Simulation summary

the Bethe-Salpeter equation (on r²SCAN's bands) predicts that magnesium selenite in Pnma, orthorhombic has a lowest singlet exciton binding energy from the Bethe–Salpeter equation of 1.120 eV, an energy offset ΔE of the lowest optically bright exciton from the lowest singlet state of 135 meV, an offset above S_1 of the lowest singlet exciton that is not optically dark of 135 meV, a total oscillator strength per unit volume of the lowest-energy bright exciton of 2.07 per nm³, a first bright exciton's oscillator strength in its most strongly absorbed polarisation of 6.2 per nm³ and an exciton singlet–triplet splitting of 838.7 meV.

the Bethe-Salpeter equation (on r²SCAN's bands) gives potassium sulfhydrate in P21/m, monoclinic a lowest singlet exciton binding energy from the Bethe–Salpeter equation of 1.254 eV, an energy offset ΔE of the lowest optically bright exciton from the lowest singlet state of 76 meV, a total oscillator strength per unit volume of the lowest-energy bright exciton of 0.16 per nm³ and an exciton singlet–triplet splitting of 652.6 meV.

the Bethe-Salpeter equation (on r²SCAN's bands) predicts that magnesium metaborate in C2/c, monoclinic (gap: G0W0) has a lowest singlet exciton binding energy from the Bethe–Salpeter equation of 0.833 eV, an energy offset ΔE of the lowest optically bright exciton from the lowest singlet state of 0.000 meV, an offset above S_1 of the lowest singlet exciton that is not optically dark of 0.000 meV, a total oscillator strength per unit volume of the lowest-energy bright exciton of 0.67 per nm³, a first bright exciton's oscillator strength in its most strongly absorbed polarisation of 2.0 per nm³ and an exciton singlet–triplet splitting of 129.5 meV.

the Bethe-Salpeter equation (on r²SCAN's bands) gives ZnC2PH6Cl in Cmc21, orthorhombic a lowest singlet exciton binding energy from the Bethe–Salpeter equation of 1.017 eV, an energy offset ΔE of the lowest optically bright exciton from the lowest singlet state of 0.000 meV, an offset above S_1 of the lowest singlet exciton that is not optically dark of 0.000 meV, a total oscillator strength per unit volume of the lowest-energy bright exciton of 2.69 per nm³, a first bright exciton's oscillator strength in its most strongly absorbed polarisation of 8.1 per nm³ and an exciton singlet–triplet splitting of 206.3 meV.